First-principles data

ScF3(100) at its fivefold site, ligand transfer F* + HCl → Cl* + HF, which hands Cl to a top Sc atom (originally bonded to 5 F), 1.62 nm² cell by ωB97M-V//r2SCAN+rVV10 (remark: r2SCAN+rVV10 missed its lab check on barriers; a barrierless path may exist; a higher saddle may lie on the way; a lower path may exist; the saddle covers only a later part of the step; the saddle covers only part of the step; the saddle may be that of another motion) => reverse activation energy from the adsorbed products 0.12 eV
Rh(111) with adsorbed C2H4 by rev-vdW-DF2 => change in zero-point vibrational energy (ZPVE) upon adsorption 0.05 eV, adsorbate net charge from Bader charge analysis -0.03 e, adsorption-induced work function change at a coverage of one adsorbate per 1.01 nm² -0.49 eV, ω_max of the adsorbate (harmonic) 3083 1/cm
gaseous Zr(MeCp)2(OMe)⁻, singlet, anion of: methoxobis(methylcyclopentadienyl)zirconium by B2GP-PLYP-D3(BJ)//ωB97X-D3(BJ) (remark: more diffuse functions might bind the anion more) => ΔE_elec(triplet − singlet) 0.43 eV
bare W(110) surface, reaction Hf(NEtMe)4 → C12H31HfN4* + H* (by C-H scission; Hf(NEtMe)4 = tetrakis(ethylmethylamido)hafnium) at a full inhibitor layer of acetic acid (bound by AcOH → C2H3O2* + ½ H2; 7.4 per nm²), less one molecule per cell,, 1.48 nm² cell, gas at 10 Pa by transition-state theory on optB88-vdW//r2SCAN+rVV10 (remark: not checked against measurements; an unconfirmed saddle; assumes that the H is carried off; with estimated vibrations) => log10 of the net turnover frequency in s⁻¹ at 150 °C, neglecting competing reactions -21.3, log10 of the net turnover frequency in s⁻¹ at 250 °C, neglecting competing reactions -18.6, log10 of the net turnover frequency in s⁻¹ at 350 °C, neglecting competing reactions -16.8
reaction CH* → C* + H* on Si/Ti-terminated C54-TiSi2(131) (axes a < b < c) by harmonic transition-state theory on rev-vdW-DF2 (remark: this method missed its lab check on barriers) => log₁₀ of the forward rate constant k_f (s⁻¹) at 200 °C -1.9, log₁₀ of the forward rate constant k_f (s⁻¹) at 300 °C 0.7, log₁₀ of the forward rate constant k_f (s⁻¹) at 400 °C 2.6
aqueous half-reaction [Cu(CH3S)(H2O)4]⁺ + e⁻ ⇌ [Cu(CH3S)(H2O)2] + 2 H2O, ligand, in any protonation state: methanethiolate by ωB97M-V/SMD//B3LYP-D4 with 12 explicit outer waters (remark: the method's mean absolute error on like measurements is 0.19 V; a structure keeps a stray imaginary mode) => standard reduction potential vs. SHE 0.28 V
rearranged form of bare monoclinic HfO2(001), after adsorbing 11.4 HCl per nm², removal of one surface atom as H2O(g), 1.05 nm² cell by HSE06//r2SCAN+rVV10 (remark: not checked against measurements; a rebuilt layer, which a real surface needn't reach; an upper bound) => minimum removal energy over the sites sampled, any ligands coming from the surface 0.89 eV
adsorbed WCl2 on Si-terminated tetragonal WSi2(112) by optB88-vdW//rev-vdW-DF2 (remark: the same calculation in rev-vdW-DF2 missed its lab check) => E_f [reference phases: W(s), HCl(g), H2(g)] -2.30 eV
the reaction CH3NH2* → CH2NH2* + H* on Co(0001) by harmonic transition-state theory on RPBE//rev-vdW-DF2 => log₁₀ of the forward rate constant k_f (s⁻¹) at 200 °C 1.1, log₁₀ of the forward rate constant k_f (s⁻¹) at 300 °C 3.0, log₁₀ of the forward rate constant k_f (s⁻¹) at 400 °C 4.4, lg(k_rev/s⁻¹) at 300 °C, site-normalised, unit coverages 6.1, log10 of the reaction probability per gas-surface collision at 300 °C -10.8
thermal ALD of RuAl on Al-terminated RuAl(100) from Ru(dmbd)(CO)3, then Al(CH3)3, doses: 10 Pa for 2 s then 100 Pa for 10 s, with 5 s purges, dmbd: 2,3-dimethylbutadiene by a mean-field microkinetic model on rev-vdW-DF2 (worse than guessing on published processes) (remark: this model missed its lab check; growth from the precursor alone may be false; the model has no sink for the precursor's carbon, so any that stays limits growth; no growth of RuAl, with solid C favoured; that may be false, as this functional puts deposition too far uphill) => net Al GPC at 100 °C 0.00 atoms/nm², net Ru GPC at 100 °C 0.00 atoms/nm²
gaseous OsF3, name: osmium trifluoride by ωB97X-D3(BJ) => ω_1 (harmonic, 6 modes in ascending order) 59 1/cm, ω_2 (harmonic, 6 modes in ascending order) 187 1/cm, ω_3 (harmonic, 6 modes in ascending order) 251 1/cm, ω_4 (harmonic, 6 modes in ascending order) 669 1/cm, ω_5 (harmonic, 6 modes in ascending order) 671 1/cm, ω_6 (harmonic, 6 modes in ascending order) 720 1/cm
one sodium atom on an unsupported, defect-free monolayer of 1T-SnS2 by RPBE on r2SCAN+rVV10 geometries (remark: the same calculation in r2SCAN+rVV10 missed its lab check) => depth of the deepest binding site below the free-atom energy (positive if bound) 1.98 eV, saddle-point energy for permeation relative to the free atom 1.30 eV